DFT results

Compound  System  Functional  Remark  Result
SiF2I2* → SiFI2* + F* on Si-terminated HfSi(210) (b < c < a)  -  r2SCAN+rVV10//rev-vdW-DF2  the same calculation in rev-vdW-DF2 missed its lab check; an adsorbate has partly split; it probably has a faster way to split  activation barrier from the adsorbed reactant 0.99 eV
clean β-Ga2O3(010) slab  surface Ga atom (bonded to 3 O, and to Cl of the adsorbate; 0.3 Å below the adsorbate-free surface's top heavy atom) beside reacted MoO2Cl2 (split into ClMoO2 (on Ga and O) and Cl (on Ga)), coverage = 0.73/nm2  PBEsol ΔSCF on r2SCAN+rVV10 geometries  its lab check passed, but had no case like this; the surface is metastable, as it has a lower form; other products may be lower  core-level Ga 2p3/2 binding-energy shift (relative to the substrate's own line) 0.17 eV
aqueous Ge-Si scission with NH2O⁻ as the etching species (GeH3-SiH3 cluster for SiGe)  adduct-free direct pathway, 1 M etchant, 3 added explicit waters  PBE0-D3(BJ)/SMD//B3LYP-D4  this method missed its lab check; no saddle was found, so a constrained structure stands in for it  Gibbs energy of the first transition state relative to the separated reactants (Ge-O forms and Ge-Si breaks, 25 °C) 109.2 kJ/mol
hydroxylated α-Al2O3(0001), with 15.3 bridging OH per nm²  band of the Al-O stretch of OH bonded to two Al (mixed with the bend of OH bonded to two Al; 3 modes per cell) at the reacting site after the step O-H* + O-MoF5* → (O)2MoF4* + HF (earlier: MoF6 binds at O-H and loses F as HF), 1.4 nm² cell  DFT-PBEsol  the product may have lower forms  mean length of the stretching bonds 1.806 Å
amorphous HfO2 surface at a coverage of 6.7 OH per nm²  surface Hf atom (bonded to 6 O, and to Cl of the adsorbate; 3.2 Å below the adsorbate-free surface's top heavy atom; one of 2 alike) beside reacted WCl6 (split into Cl5W (on Hf and O) and Cl (on Hf)), coverage = 0.84/nm2  r2SCAN+rVV10  one small patch, and a learned potential made the glass; other products may be lower  shortest bond length Hf-O 1.98 Å; longest bond length Hf-O 2.37 Å; bond length Hf-Cl (to the adsorbate) 2.69 Å
amorphous In-Ga-Zn oxide (In:Ga:Zn = 3:1:2)  O atom (bonded to 2 In, 1 Ga and 1 Zn; 3.56 Å from the defect) at an O vacancy (charge +2; the missing O was bonded to 4 In; nearest metals In at 2.3 Å, In at 2.4 Å, In at 2.5 Å, In at 2.6 Å and Ga at 3.5 Å)  DFT (r2SCAN)  not checked against measurements; a learned potential made the glass; without the cell's charged background, about 0.2 eV higher per unit of positive charge; with the core hole its sign may differ  initial-state O 1s binding-energy shift (relative to its element's mean in the defect-free film) 0.45 eV; initial-state O 1s binding-energy shift (relative to the same atom without the defect) 0.17 eV
reaction Pt(MeCp)(CH3)3(g) + 9 H2O(g) → Pt(s) + 9 CO(g) + 17 H2(g)  -  r2SCAN+rVV10//rev-vdW-DF2  this method missed its lab check, putting depositions too far uphill  electronic reaction energy 16.84 eV; reaction free energy with each gas at 1 bar (200 °C) 3.64 eV; reaction free energy with each gas at 1 bar (300 °C) 1.62 eV; reaction free energy with each gas at 1 bar (400 °C) -0.43 eV
reaction Mo(CH2CHCH2)Cp(CO)2* → Mo(CH2CCH2)Cp(CO)2* + H* on Mo(321) precovered with 1.8 CH2CHCH2 per nm²  surface cell area 1.67 nm²  r2SCAN+rVV10//rev-vdW-DF2  the same calculation in rev-vdW-DF2 missed its lab check on clean surfaces' barriers; the layer rearranges into a higher form than its reference, and a lower one may exist; the search may have missed a lower arrangement of the layer  energy of the transition state relative to the gas-phase reactant -4.79 eV